1. nitrogen incorporated in place of oxygen in the amorphous InGaZnO4 network, first shell of the O site before the defect is introduced: Ga at 1.83 Å, In at 2.11, 2.18 and 2.27 Å: HSE06 (relaxed in HSE06) (remark: a learned potential made the glass; not checked against measurements, and a related check on crystals missed; one site in one model) effective correlation energy U -0.64 eV